## Cs<sub>2</sub>InPu<sub>3</sub>O<sub>12</sub> in C2/m
r2SCAN+U results
electrons per atom (filled shells, Cs 5p): 5.9
band centre from the valence band top (filled shells, Cs 5p): -7.06 eV
electrons per atom (filled shells, In 5s): 0.5
band centre from the valence band top (filled shells, In 5s): -6.12 eV
electrons per atom (filled shells, In 5p): 0.6
band centre from the valence band top (filled shells, In 5p): -4.00 eV

## La4IrSn in P21/m
DFT-r2SCAN results
electrons per atom (filled shells, La 5d): 2.1
band centre from the Fermi level (filled shells, La 5d): -1.70 eV
electrons per atom (filled shells, La 4f): 0.2
band centre from the Fermi level (filled shells, La 4f): -1.67 eV
electrons per atom (filled shells, Ir 5d): 7.9
band centre from the Fermi level (filled shells, Ir 5d): -2.83 eV

## BaMg<sub>11</sub>Au in C2/m
DFT-r2SCAN results
electrons per atom (filled shells, Ba 5p): 6.0
band centre from the Fermi level (filled shells, Ba 5p): -13.65 eV
electrons per atom (filled shells, Au 5d): 9.8
band centre from the Fermi level (filled shells, Au 5d): -4.88 eV

## Na<sub>3</sub>Sb(BO<sub>3</sub>)(PO<sub>4</sub>) in P2<sub>1</sub>/m
DFT-r2SCAN results
electrons per atom (filled shells, Sb 5s): 1.6
band centre from the valence band top (filled shells, Sb 5s): -6.19 eV
electrons per atom (filled shells, Sb 5p): 1.5
band centre from the valence band top (filled shells, Sb 5p): -4.13 eV
electrons per atom (filled shells, B 2p): 1.1
band centre from the valence band top (filled shells, B 2p): -4.37 eV

## CuMgPtO<sub>4</sub> in Imma
r2SCAN+U results
electrons per atom (filled shells, Cu 3d): 9.2
band centre from the valence band top (filled shells, Cu 3d): -4.10 eV
electrons per atom (filled shells, Pt 5d): 7.6
band centre from the valence band top (filled shells, Pt 5d): -4.09 eV
electrons per atom (filled shells, O 2p): 5.1
band centre from the valence band top (filled shells, O 2p): -3.97 eV

## Tl2H2Te in R-3m
r2SCAN+rVV10 results
electrons per atom (filled shells, Tl 6s): 1.8
band centre from the valence band top (filled shells, Tl 6s): -5.53 eV
electrons per atom (filled shells, Tl 6p): 1.1
electrons per atom (filled shells, H 1s): 0.9
band centre from the valence band top (filled shells, H 1s): -8.06 eV
electrons per atom (filled shells, Te 5s): 1.7

## MnPdTe in F-43m
DFT-r2SCAN results
electrons per atom (filled shells, Mn 3d): 5.4
band centre from the Fermi level (filled shells, Mn 3d): -4.06 eV
electrons per atom (filled shells, Pd 4d): 9.4
band centre from the Fermi level (filled shells, Pd 4d): -3.96 eV
electrons per atom (filled shells, Te 5s): 1.8
band centre from the Fermi level (filled shells, Te 5s): -12.83 eV

## MgOsO4 in Cmmm
DFT-r2SCAN results
electrons per atom (filled shells, Os 5d): 5.1
band centre from the valence band top (filled shells, Os 5d): -4.93 eV
electrons per atom (filled shells, O 2p): 4.9
band centre from the valence band top (filled shells, O 2p): -4.22 eV

## AcPd<sub>4</sub>Al in Cmmm
DFT-r2SCAN results
electrons per atom (filled shells, Ac 6d): 2.0
band centre from the Fermi level (filled shells, Ac 6d): -3.14 eV
electrons per atom (filled shells, Ac 5f): 0.5
band centre from the Fermi level (filled shells, Ac 5f): -2.91 eV
electrons per atom (filled shells, Pd 4d): 9.3
band centre from the Fermi level (filled shells, Pd 4d): -3.11 eV

## HfPdCu2 in Pmmn
DFT-r2SCAN results
electrons per atom (filled shells, Hf 5d): 3.1
band centre from the Fermi level (filled shells, Hf 5d): -2.98 eV
electrons per atom (filled shells, Pd 4d): 9.2
band centre from the Fermi level (filled shells, Pd 4d): -3.93 eV
electrons per atom (filled shells, Cu 3d): 9.7
band centre from the Fermi level (filled shells, Cu 3d): -3.25 eV

## NaLi<sub>2</sub>CoF<sub>6</sub> in P1
r2SCAN+U results
electrons per atom (filled shells, Co 3d): 6.6
band centre from the valence band top (filled shells, Co 3d): -4.23 eV
electrons per atom (filled shells, F 2p): 5.7
band centre from the valence band top (filled shells, F 2p): -1.96 eV

## LuCo<sub>4</sub>B<sub>4</sub> in P4<sub>2</sub>/nmc
DFT-r2SCAN results
electrons per atom (filled shells, Lu 5d): 2.2
band centre from the Fermi level (filled shells, Lu 5d): -4.07 eV
electrons per atom (filled shells, Lu 4f): 14
band centre from the Fermi level (filled shells, Lu 4f): -4.32 eV
electrons per atom (filled shells, Co 3d): 7.8
band centre from the Fermi level (filled shells, Co 3d): -2.50 eV

## CaPt<sub>5</sub>P<sub>2</sub> in Immm
DFT-r2SCAN results
electrons per atom (filled shells, Pt 5d): 8.9
band centre from the Fermi level (filled shells, Pt 5d): -3.89 eV
electrons per atom (filled shells, P 3p): 3.6
band centre from the Fermi level (filled shells, P 3p): -5.91 eV

## Ba2La2Ge4O13 in C2/c
DFT-r2SCAN results
electrons per atom (filled shells, Ge 4s): 0.5
band centre from the valence band top (filled shells, Ge 4s): -6.45 eV
electrons per atom (filled shells, Ge 4p): 1.0
band centre from the valence band top (filled shells, Ge 4p): -3.40 eV
electrons per atom (filled shells, O 2p): 5.0
band centre from the valence band top (filled shells, O 2p): -1.69 eV

## Pd<sub>6</sub>Au<sub>2</sub>BP in R-3
DFT-r2SCAN results
electrons per atom (filled shells, P 3p): 3.5
band centre from the Fermi level (filled shells, P 3p): -5.24 eV

## K2PaUS6 in P4/mmm
r2SCAN+rVV10 results
electrons per atom (filled shells, U 5f): 2.9
band centre from the valence band top (filled shells, U 5f): -1.08 eV
electrons per atom (filled shells, S 3p): 4.5
band centre from the valence band top (filled shells, S 3p): -2.07 eV